At the r2SCAN on r2SCAN+rVV10 geometries level, a Ti atom (in I3Ti; bonded to 3 I, and to 2 O of the surface) of reacted TiI4 (split into I3Ti (on Hf and O) and I (on Hf)) on bare (-111) surface of monoclinic HfO2 (areal coverage of 0.76 per square nanometer) (remark: other products may be lower) shows an atoms-in-molecules (AIM) charge on Ti in the ground state of 1.96 e.
At the r²SCAN level, a Ti atom (bonded to 1 O at 2.02 Å and 4 N at 2.04 to 2.17 Å; 2.2 Å from the defect's centre; in the electrode's outer plane against the amorphous HfO2) at an N vacancy (in the electrode's outer plane against the amorphous HfO2) in a stack of amorphous HfO2 and amorphous SiO2 between TiN(001) electrodes with 1.7 more O per nm² (remark: one small model of the interface; the stack has a lower, rebuilt form) shows a titanium net charge from Bader partitioning of the ground-state density of 1.75 e.
At the r²SCAN level, a Ti atom (bonded to 1 C at 2.09 Å and 5 N at 2.10 to 2.17 Å; bonded to the added C; 2.3 Å into the electrode from the electrode's outer plane that the polarization points towards) at C on N's site (1.1 Å into the electrode from the electrode's outer plane that the polarization points towards) in a stack of orthorhombic Hf0.5Zr0.5O2 between TiN(111) electrodes with 5.6 more O per nm² (remark: one small model of the interface; the oxide has a head-to-head domain wall) shows a titanium net charge from Bader partitioning of the ground-state density of 1.80 e.
According to r2SCAN on r2SCAN+rVV10 geometries, a surface Ti atom (bonded to 8 Si, and to Al of the adsorbate; level with the adsorbate-free surface's top heavy atom) beside reacted AlHMe2 (split into C2H6Al (on Si and Ti) and H (on Si and Ti)) on bare (001) surface of C54-TiSi2 (areal coverage of 0.64 per square nanometer) (remark: the thin slab distorts; the surface is metastable, as it has a lower form; other products may be lower) has an atoms-in-molecules (AIM) charge on Ti in the ground state of 1.27 e and a Bader charge on core-ionised Ti, counting the hole's positive charge of 0.87 e.
At the r2SCAN on r2SCAN+rVV10 geometries level, a Ti atom (in Cl3Ti; bonded to 3 Cl, and to As of the surface) of the adsorbed product of the step TiCl4 → TiCl3* + Cl* on bare GaAs(110) (coverage 0.74 per nm²) (remark: the product may have lower forms) shows an atoms-in-molecules (AIM) charge on Ti in the ground state of 1.81 e.
At the r²SCAN level, Ti interstitial in hydrogenated amorphous silicon carbonitride (a-SiCN:H, 21 at.% H) (net charge 0, mean of the cells) (remark: the glass is a bond-switching model; a saddle is unconfirmed) shows a Bader net charge qB of Ti at the top of the migration barrier of 1.59 e, a net spin moment at the migration saddle point of 0.0 μ_B, a nearest-neighbour distance of Ti at the migration saddle point of 1.93 angstrom and a network deformation energy of the glass in the activated state of the diffusion hop of 5.58 eV.
According to r2SCAN on r2SCAN+rVV10 geometries, a surface Ti atom (bonded to 5 O, and to Cl of the adsorbate; 1.0 Å below the adsorbate-free surface's top heavy atom) beside reacted SiMe3Cl (split into C3H9Si (on O) and Cl (on Ti)) on bare TiO2 rutile (110) surface (areal coverage of 0.87 per square nanometer) (remark: other products may be lower) has an atoms-in-molecules (AIM) charge on Ti in the ground state of 2.27 e.